Computed values

* NH₄V₃O₇ [P-1]: r2SCAN+U+rVV10 electrons per atom (filled shells, N 2p) 4.2, band centre from the valence band top (filled shells, N 2p) -8.83 eV, electrons per atom (filled shells, H 1s) 0.4, band centre from the valence band top (filled shells, H 1s) -8.85 eV, electrons per atom (filled shells, V 3d) 3.0, band centre from the valence band top (filled shells, V 3d) -4.30 eV
* ZrMn₄Ag₃O₁₂ [Im-3]: r2SCAN+U electrons per atom (filled shells, Ag 4d) 9.5, band centre from the Fermi level (filled shells, Ag 4d) -3.62 eV, electrons per atom (filled shells, Mn 3d) 4.8, band centre from the Fermi level (filled shells, Mn 3d) -4.70 eV, electrons per atom (filled shells, Zr 4d) 1.7, band centre from the Fermi level (filled shells, Zr 4d) -4.06 eV
* Ga₂Co₁₅Sm₂ [R-3m]: r²SCAN electrons per atom (filled shells, Ga 4p) 2.6, band centre from the Fermi level (filled shells, Ga 4p) -4.41 eV
* Rb4PbU3S12 [Im-3m]: r2SCAN+rVV10 electrons per atom (filled shells, U 5f) 2.8, band centre from the valence band top (filled shells, U 5f) -1.55 eV, electrons per atom (filled shells, S 3p) 4.4, band centre from the valence band top (filled shells, S 3p) -2.03 eV
* Bi₂K₂SeS₃ [P1]: r2SCAN+rVV10 electrons per atom (filled shells, K 3p) 6.0, band centre from the valence band top (filled shells, K 3p) -12.60 eV, electrons per atom (filled shells, Bi 6s) 1.9, band centre from the valence band top (filled shells, Bi 6s) -9.95 eV, electrons per atom (filled shells, Bi 6p) 2.3, electrons per atom (filled shells, Se 4p) 4.8
* PaMnCl₆ [P-31m]: r2SCAN+U+rVV10 electrons per atom (filled shells, Mn 3d) 5.2, band centre from the valence band top (filled shells, Mn 3d) -4.83 eV, electrons per atom (filled shells, Pa 6d) 2.2, electrons per atom (filled shells, Pa 5f) 1.8, band centre from the valence band top (filled shells, Pa 5f) -1.68 eV, electrons per atom (filled shells, Cl 3p) 5.4
* Sn₂CuNi [P2₁/m]: r²SCAN electrons per atom (filled shells, Sn 5p) 2.7, band centre from the Fermi level (filled shells, Sn 5p) -3.74 eV
* CsCeMo2O8 [P-3m1]: r2SCAN+U electrons per atom (filled shells, Mo 4d) 3.4, band centre from the valence band top (filled shells, Mo 4d) -6.21 eV, electrons per atom (filled shells, O 2p) 4.8, band centre from the valence band top (filled shells, O 2p) -4.57 eV
* RbNa2BiCl6 [R3]: r2SCAN+rVV10 electrons per atom (filled shells, Rb 4p) 6.0, band centre from the valence band top (filled shells, Rb 4p) -8.62 eV, electrons per atom (filled shells, Bi 6s) 2.0, band centre from the valence band top (filled shells, Bi 6s) -8.61 eV, electrons per atom (filled shells, Bi 6p) 1.8, electrons per atom (filled shells, Cl 3p) 5.6
* VNi12Sn3 [P4/mmm]: r²SCAN electrons per atom (filled shells, V 3d) 3.9, band centre from the Fermi level (filled shells, V 3d) -3.01 eV, electrons per atom (filled shells, Ni 3d) 8.9, band centre from the Fermi level (filled shells, Ni 3d) -2.10 eV, electrons per atom (filled shells, Sn 5s) 1.5, band centre from the Fermi level (filled shells, Sn 5s) -8.80 eV
* YbYAl6(BO3)8 [R32]: r²SCAN electrons per atom (filled shells, Al 3p) 0.7, band centre from the valence band top (filled shells, Al 3p) -4.48 eV, electrons per atom (filled shells, B 2p) 1.0, band centre from the valence band top (filled shells, B 2p) -4.74 eV, electrons per atom (filled shells, O 2p) 5.0, band centre from the valence band top (filled shells, O 2p) -2.98 eV
* AcPb₂TlBr₈ [P2/m]: r2SCAN+rVV10 electrons per atom (filled shells, Ac 6d) 1.6, electrons per atom (filled shells, Ac 5f) 0.4, band centre from the valence band top (filled shells, Ac 5f) -1.69 eV, electrons per atom (filled shells, Br 4p) 5.4, band centre from the valence band top (filled shells, Br 4p) -1.85 eV